{"formula": "interstitial Rh in amorphous Ta3N5", "case": "charge +3, mean over cells", "xc": "r2SCAN meta-GGA", "remark": "a learned potential made the glass; charge or spin leaves the guest in some cells", "Bader charge of Rh (at the transition state of migration) [e]": 0.63, "net spin moment (at the transition state of migration) [μB]": 0.0, "distance from Rh to its nearest atom (at the transition state of migration) [Å]": 1.94, "strain energy of the glass (at the transition state of migration) [eV]": 3.66}
{"formula": "amorphous Ga-Zn-O with Ga:Zn = 1:5", "case": "Zn atom (bonded to 4 O; 2.20 Å from the defect) at an O vacancy (charge +2; the missing O was bonded to 2 Ga and 1 Zn; nearest metals Ga at 1.9 Å, Zn at 2.2 Å, Zn at 3.3 Å, Zn at 3.5 Å and Zn at 3.5 Å)", "xc": "HSE06 on r2SCAN geometries", "remark": "such values missed their lab check; a learned potential made the glass; includes a lasting rearrangement of the glass", "quadrupole coupling C_Q of ⁶⁷Zn [MHz]": 15.5}
{"formula": "an N vacancy near the interface of SiO2 on GaN(1-100)", "case": "4.4 Å into the GaN from interface 1, at a site bonded to 4 Ga, Fermi level at the VBM of GaN, against N2 molecules", "xc": "HISS", "remark": "one site in one model; not checked against measurements", "formation energy (charge +3) [eV]": -0.44, "formation energy (charge +2) [eV]": 0.35, "formation energy (charge +1) [eV]": 1.10, "formation energy (charge 0) [eV]": 4.53, "formation energy (charge -1) [eV]": 8.11}
{"formula": "Ni3Si", "sg": "Pm-3m", "case": "Co at an interstitial site", "xc": "optB86b-vdW on r2SCAN geometries", "magnetic moment of Co [μB]": 0.45}
{"formula": "In2O3 (Ia-3) with Ce on 6.25% of the In sites (1.9×10²¹ cm⁻³)", "case": "periodic array of neutral dopants, site beside 6 O, at the undoped r2SCAN lattice, site symmetry 2, no spin-orbit coupling", "xc": "HSE06 on r2SCAN geometries", "remark": "not checked against measurements", "computed band gap of the undoped host [eV]": 2.587}
{"formula": "CH3CH(CH3)OH* → CH3CH(CH3)O* + H* on Rh(111) precovered with 6.0 Cl/nm²", "case": "1.01 nm² cell", "xc": "harmonic transition-state theory on r2SCAN+rVV10//rev-vdW-DF2", "remark": "the same calculation in rev-vdW-DF2 missed its lab check on clean surfaces' barriers; any barrier to entering the layer is left out; the slab's lower magnetic state isn't used; may be too fast, as any rise to the separated fragments isn't counted", "log10 of the reaction probability per collision from the gas (300 °C, if the layer doesn't block it)": -4.2}
{"formula": "uncovered (111) face of copper", "case": "N atom (bonded to 2 C and Si; one of 3 alike) of intact adsorbed SiH(NMe2)3, coverage 1.14 per nm²", "xc": "PBEsol ΔSCF on r2SCAN+rVV10 geometries", "remark": "not checked against measurements; the hole is probably overscreened in this small cell", "core-level N 1s binding-energy shift (relative to N bonded to 2 C and Si in gaseous SiH(NMe2)3, after adding the adsorbate-free surface's work function) [eV]": -0.04}
{"formula": "Mg-doped m-HfO2 (P21/c), 6.25 cat% Mg, with 3.12% compensating O vacancies", "case": "clamped to the polar phase's (111) plane at +2% biaxial strain, in its own lowest orientation, one quasi-random Hf30Mg2O62 cell", "xc": "r2SCAN+rVV10", "remark": "not checked against measurements", "energy relative to the polar Pca21 film [meV per formula unit]": 0.7}
{"formula": "aqueous Si-N acid hydrolysis of Si(NH2)3-NH2 (SiN cluster model) with H3O⁺", "case": "no further explicit waters, etchant at 1 mol/L, associative path", "xc": "DLPNO-CCSD(T)/CBS//B3LYP-D4 plus ωB97M-V/SMD solvation", "remark": "this method missed its lab check; with so few waters the separated reactants lie too high, so the etchant seems too reactive", "Gibbs energy of the reactant complex relative to the separated reactants (25 °C) [kJ/mol]": -93.8, "Gibbs energy of the first transition state relative to the separated reactants (Si-O forms and H transfer, 25 °C) [kJ/mol]": -27.3, "Gibbs energy of the intermediate relative to the separated reactants (adduct, 25 °C) [kJ/mol]": -161.3, "Gibbs energy of the second transition state relative to the separated reactants (Si-N breaks, 25 °C) [kJ/mol]": -119.9, "Gibbs energy of the product complex relative to the separated reactants (25 °C) [kJ/mol]": -145.3}
{"formula": "gaseous Zr(OMe)4(SMe2)⁺", "case": "doublet, cation of: (dimethyl sulfide)tetramethoxozirconium", "xc": "ωB97X-D3(BJ)", "zero-point energy [eV]": 6.670}
{"formula": "wet-chemical oxidation of the germanium–silicon bond in Ge(OH)F2–SiH3 (SiGe cluster model) by aqueous peracetic acid", "case": "3 further explicit waters, etchant at 1 mol/L, multistep oxidation", "xc": "ωB97M-V/C-PCM//B3LYP-D4", "remark": "this method missed its lab check; the change with temperature is unreliable; B3LYP-D4 and ωB97M-V disagree, so the saddle may be misplaced; ωB97M-V's barriers for Ge and SiGe are far above those from measured etch rates", "log10 of the Eyring rate per bond in s⁻¹ (80 °C, 1 mol/L of etchant)": 3.1}
{"formula": "amorphous Ga-Zn-O with Ga:Zn = 2:1", "case": "Zn atom (bonded to 5 O; to 6 O without the defect; 3.83 Å from the defect) at an O vacancy holding one H (charge +1; as H on metal; the missing O was bonded to 2 Ga and 2 Zn; nearest metals Ga at 2.2 Å, Zn at 2.4 Å, Ga at 2.4 Å, Zn at 2.6 Å and Ga at 3.5 Å)", "xc": "r2SCAN meta-GGA", "remark": "such values missed their lab check; a learned potential made the glass", "quadrupole coupling C_Q of ⁶⁷Zn [MHz]": 20.1, "field-gradient asymmetry η": 0.33}